According to transition-state theory on PBEsol, a single Rh adatom at an In-substituted A-type step of Rh(111), with every second edge atom replaced by In (remark: the same calculation in r2SCAN+rVV10 missed its lab check on barriers; the added element's arrangement is assumed; the prefactor is assumed, and may be tenfold off) has an exchange-mediated step-descent rate per path, 25 °C of 1.5e+09 s⁻¹, an exchange-mediated step-descent rate per path, 100 °C of 6.5e+09 s⁻¹, an exchange-mediated step-descent rate per path, 250 °C of 3.5e+10 s⁻¹ and an exchange-mediated step-descent rate per path, 400 °C of 8.7e+10 s⁻¹.

According to transition-state theory on RPBE with r2SCAN+rVV10's prefactor, a single Ir adatom at a B step (with a triangular microfacet), with Zn in every second site of its edge, of Ir(111) (remark: the same calculation in r2SCAN+rVV10 missed its lab check on barriers; the adatom is metastable, as it's lower once it enters or rearranges the surface; the added element's arrangement is assumed; the prefactor is assumed, and may be tenfold off) has an exchange-mediated step-descent rate per path, 25 °C of 2.2e+07 s⁻¹, an exchange-mediated step-descent rate per path, 100 °C of 2.2e+08 s⁻¹, an exchange-mediated step-descent rate per path, 250 °C of 3.2e+09 s⁻¹ and an exchange-mediated step-descent rate per path, 400 °C of 1.4e+10 s⁻¹.

According to transition-state theory on PBEsol with r2SCAN+rVV10's prefactor, an isolated Ru adatom at the A-type step (square microfacet) of Ag(111) (remark: the same calculation in r2SCAN+rVV10 missed its lab check on barriers; the adatom is metastable, as it's lower once it enters or rearranges the surface; the prefactor is assumed, and may be tenfold off; only a scale, as the barrier is under 3 kT) has an exchange-mediated step-descent rate per path, 25 °C of 2.6e+11 s⁻¹, an exchange-mediated step-descent rate per path, 100 °C of 3.4e+11 s⁻¹, an exchange-mediated step-descent rate per path, 250 °C of 4.7e+11 s⁻¹ and an exchange-mediated step-descent rate per path, 400 °C of 5.6e+11 s⁻¹.

At the transition-state theory on r2SCAN+rVV10 with PBEsol's prefactor level, a lone Co adatom on stepped Pt(111) at the B step (triangular microfacet) (remark: this method missed its lab check on barriers; the slab's magnetism may be an artefact; the prefactor is assumed, and may be tenfold off) shows an exchange-mediated step-descent rate per path, 25 °C of 140000 s⁻¹, an exchange-mediated step-descent rate per path, 100 °C of 4.2e+06 s⁻¹, an exchange-mediated step-descent rate per path, 250 °C of 2e+08 s⁻¹ and an exchange-mediated step-descent rate per path, 400 °C of 1.8e+09 s⁻¹.

At the transition-state theory on RPBE with r2SCAN+rVV10's prefactor level, a single Co adatom at a B step (with a triangular microfacet) of Cu(111) (remark: the same calculation in r2SCAN+rVV10 missed its lab check on barriers; the prefactor is assumed, and may be tenfold off; only a scale, as the barrier is under 3 kT) shows an exchange-mediated step-descent rate per path, 250 °C of 1.6e+11 s⁻¹ and an exchange-mediated step-descent rate per path, 400 °C of 2.8e+11 s⁻¹.

According to transition-state theory on RPBE with r2SCAN+rVV10's prefactor, a single Mo adatom at a close-packed step, with Ru in every second site of its edge, of Mo(110) (remark: the same calculation in r2SCAN+rVV10 missed its lab check on barriers; the added element's arrangement is assumed; the prefactor is assumed, and may be tenfold off) has an exchange-mediated step-descent rate per path, 25 °C of 2100 s⁻¹, an exchange-mediated step-descent rate per path, 100 °C of 140000 s⁻¹, an exchange-mediated step-descent rate per path, 250 °C of 1.6e+07 s⁻¹ and an exchange-mediated step-descent rate per path, 400 °C of 2.2e+08 s⁻¹.

According to transition-state theory on RPBE with PBEsol's prefactor, a single Ru adatom at an A step (with a square microfacet), with Cu in every third site of its edge, of Ru(0001) (remark: the same calculation in r2SCAN+rVV10 missed its lab check on barriers; the added element's arrangement is assumed; the prefactor is assumed, and may be tenfold off) has an exchange-mediated step-descent rate per path, 25 °C of 30000 s⁻¹, an exchange-mediated step-descent rate per path, 100 °C of 1.2e+06 s⁻¹, an exchange-mediated step-descent rate per path, 250 °C of 8.6e+07 s⁻¹ and an exchange-mediated step-descent rate per path, 400 °C of 9.1e+08 s⁻¹.

According to transition-state theory on PBEsol, a lone Mo adatom at a step of Ta(110) whose edge runs along a close-packed row (remark: the same calculation in r2SCAN+rVV10 missed its lab check on barriers; the prefactor is assumed, and may be tenfold off) has an exchange-mediated step-descent rate per path, 25 °C of 2.3e+06 s⁻¹, an exchange-mediated step-descent rate per path, 100 °C of 3.6e+07 s⁻¹, an exchange-mediated step-descent rate per path, 250 °C of 8.6e+08 s⁻¹ and an exchange-mediated step-descent rate per path, 400 °C of 5e+09 s⁻¹.

At the transition-state theory on r2SCAN+rVV10 level, a single Al adatom at an Ge-substituted A-type step of Al(111), with every second edge atom replaced by Ge (remark: this method missed its lab check on barriers; the adatom is metastable, as it's lower once it enters or rearranges the surface; the added element's arrangement is assumed; the prefactor is assumed, and may be tenfold off; only a scale, as the barrier is under 3 kT) shows an exchange-mediated step-descent rate per path, 400 °C of 1.7e+11 s⁻¹.

According to transition-state theory on r2SCAN+rVV10 with RPBE's prefactor, an isolated Ag adatom at the A-type step (square microfacet) of Co(0001) (remark: this method missed its lab check on barriers; the prefactor is assumed, and may be tenfold off) has an exchange-mediated step-descent rate per path, 25 °C of 1200 s⁻¹, an exchange-mediated step-descent rate per path, 100 °C of 72000 s⁻¹, an exchange-mediated step-descent rate per path, 250 °C of 7.6e+06 s⁻¹ and an exchange-mediated step-descent rate per path, 400 °C of 1e+08 s⁻¹.

At the transition-state theory on r2SCAN+rVV10 level, a single Ta adatom at a close-packed step of W(110) (remark: this method missed its lab check on barriers; the slab's magnetism may be an artefact; the prefactor is assumed, and may be tenfold off) shows an exchange-mediated step-descent rate per path, 25 °C of 1.3e-12 s⁻¹, an exchange-mediated step-descent rate per path, 100 °C of 9.1e-08 s⁻¹, an exchange-mediated step-descent rate per path, 250 °C of 0.029 s⁻¹ and an exchange-mediated step-descent rate per path, 400 °C of 33 s⁻¹.